Simulation summary

lithium silver fluoride (Li4AgF5) (R-3m, rhombohedral); PET-MAD-S 1.6 (machine-learned potential); mean atomic volume 9.2 Å3/atom
PdNi3 (Cmmm); PW91; near-Fermi-level density of states (DOS, window half-width ≈ 0.2 eV) 1.672 states/eV per atom; near-E_F spin polarization -80.95 %; maximum atom-resolved spin moment 0.738 Bohr magnetons
BiFe2AlO6 (R3); PET-OMat-S (machine-learned potential); bulk modulus B_0 154 GPa
BaCaPb2O6 (P4/mmm), on the lattice of BaCaSn2O6; LDA; mean nearest-neighbor separation 2.165 Å; average distance from the Pb site to its 6 nearest neighbors 2.013 Å
intermetallic NiCu3 (Pm-3m, cubic); PBE; bulk modulus B_0 153 GPa
ordered Zr0.5Ti0.5AsBr, isolated sheet; PBE (remark: doubtful); near-Fermi-level density of states (DOS, window half-width ≈ 0.2 eV) 0.354 states/eV per atom
intermetallic TiCu3Al8 (C222, orthorhombic); PET-OMat-S (machine-learned potential); enthalpy of formation -0.05 eV atom⁻¹
lanthanum scandium tantalum oxide (LaScTa2O8) (Cm, monoclinic), (001) plane strained biaxially by -1.5%; PBEsol; calculated direct band gap 3.756 eV
intermetallic NaZn2 (P6/mmm, hexagonal), at p = 16 GPa; PW91 (remark: doubtful); average electron speed at the Fermi level 10.04 10⁵ m/s
Ge2CO6 (C222, orthorhombic), at p = 7.5 GPa; r²SCAN (remark: doubtful); orientationally averaged effective hole mass (harmonic average) 2.645 m_0
Pd2SeTe, sheet, on the lattice of Ni2SeTe; HSE06 (remark: doubtful: this k-mesh is coarse for a metal); WF 5.54 eV
copper indium scandium oxide (Cu2InScO4) (P312, trigonal); MACE-MPA-0+D3(BJ) (machine-learned potential); speed of sound (shear waves, polycrystal) 2.513 km s⁻¹; elastic-constant Debye temperature T_D 354.9 K
intermetallic IrRhAl (Pmmm, orthorhombic); r²SCAN (remark: doubtful); near-Fermi-level density of states (DOS, window half-width ≈ 0.2 eV) 0.980 states/eV per atom
ordered LiMg0.5Cd0.5 (Fm-3m, cubic); PBEsol; enthalpy of formation -0.20 eV atom⁻¹
indium gallium sulfide (InGaS3) (R3c, rhombohedral); PBEsol (remark: doubtful: it includes the strain energy of another functional's geometry); enthalpy of formation -0.55 eV atom⁻¹
mercury aluminum telluride (HgAl2Te4) (I-4, tetragonal), at p = 1 GPa; PBEsol; orientationally averaged effective hole mass (harmonic average) 0.230 m_0
Pd2PtCo3O6 (C2/m), at 10 GPa; LDA; near-Fermi-level density of states (DOS, window half-width ≈ 0.4 eV) 0.284 states/eV per atom
CuSn2ZnO4 (P4mm); r²SCAN; near-Fermi-level density of states (DOS, window half-width ≈ 0.2 eV) 0.255 states/eV per atom
ordered Hf0.5Zr1.5WN3 (P-3m1, trigonal); PBEsol; volumetric mass density 11.12 g/cm3; mean nearest-neighbor separation 2.229 Å; lattice parameter a 2.990 Å; lattice constant c 17.44 Å; average distance from the W site to its 6 nearest neighbors 2.194 Å
hafnium niobium titanium silicide (HfNbTi2Si4) (Pmmm, orthorhombic), (100) plane strained biaxially by +0.75%; PBEsol; maximum first-shell bond length around hafnium 2.985 Å; perpendicular strain ε_⊥ along the (100) normal -0.697 %
WSeTe, isolated sheet; PBE0@PBE (remark: doubtful); E_vac − E_CBM 3.24 eV
orthorhombic tridymite (silica) (C222_1, orthorhombic); PBEsol; enthalpy of formation -2.90 eV atom⁻¹; vs experiment: SiO2 (α-quartz, P3121): formation enthalpy -911 kJ/mol (298 K)
titanium dioxide (P6_222, hexagonal); PBEsol; volumetric mass density 2.243 g/cm3; mean nearest-neighbor separation 1.808 Å; lattice parameter a 5.713 Å; lattice constant c 6.274 Å; average distance from the Ti site to its 4 nearest neighbors 1.808 Å; vs experiment: TiO2 (rutile, P42/mnm): density 4.24 g/cm³
Ni4Cd3Si3 (Pm); LDA; enthalpy of formation -0.24 eV atom⁻¹
ordered Cd0.25Zn0.75S0.75Se0.25 (Pm, monoclinic), +1.5% equibiaxial strain in (001), other strain components zero; PBEsol; calculated direct band gap 1.407 eV
tantalum niobium tungsten carbide (Ta2NbW2C5) (R-3m, rhombohedral); PET-MAD-S 1.6 (machine-learned potential) (remark: without LO-TO splitting); highest phonon wavenumber at q = 0 (without LO–TO splitting) 657 cm⁻¹
Mn6ZnGeC2 (P4/mmm, tetragonal); LDA; bulk modulus B_0 253 GPa
titanium tungsten selenide (TiWSe5) (Pmn2_1, orthorhombic), at p = 2.5 GPa; PET-OMat-S (machine-learned potential); mean atomic volume 28.8 Å3/atom
In3AlP3As (Aem2), -1% uniaxial strain along [010]; PBEsol; maximum first-shell bond length around indium 2.620 Å; average lateral strain 0.278 %
wurtzite GaN (P63mc), +2.4% biaxial strain in the (11-20) plane; PBE0@PBE; calculated VBM–CBM gap 3.10 eV; vs experiment: unstrained GaN (wurtzite, P63mc): band gap 3.42 eV (300 K)
intermetallic Ni3Cu3In2 (R-3m, rhombohedral); PBE; near-Fermi-level density of states (DOS, window half-width ≈ 0.2 eV) 0.541 states/eV per atom
HgBr2, sheet; LDA; VBM depth below vacuum 6.99 eV